With DFT-PBE, we obtain for Cd3ZnLi4As4 in P-43m, cubic (remark: doubtful: the gap is so narrow that the bands may be crossed or inverted) a calculated bandgap of 0.04 eV.
With DFT-PBEsol, we obtain for neutral V_Si (3-fold site) in Ge5Si2C5 in Pm, monoclinic (24-atom cell) a N(E) within ~0.4 eV of EF of 0.163 states/eV per atom.
With DFT-PBEsol, we obtain for CdZn2Mg3S3Se3 in P31m, trigonal a static relative permittivity of 8.5.
Calculations on the ordered PbTe0.5S0.5 (110) surface in P4/mmm, tetragonal (12.6 Å film) with DFT-PBEsol yield an ionisation energy of 4.48 eV.
Calculations on AuPdPt2 in Pmm2, orthorhombic with MACE-MPA-0 (machine-learned potential) yield a volume of 16.2 Å^3/atom.
With PBE0@PBE, we obtain for the CdPbS2 (10-10) surface in R-3m, rhombohedral (4.6 Å film) a calculated smallest direct gap of 3.282 eV.
With AM05, we obtain for the α-cristobalite SiO2 (001) surface in P4_12_12, tetragonal (21.1 Å film) (remark: doubtful) a WF of 8.06 eV. Measurements on SiO2 (phase not stated) find a work function of 5 eV.
Calculations on Sn_Ga in a sheet of GaSe (1 in 18) with DFT-HSE06 yield an E_vac − E_CBM of 3.90 eV.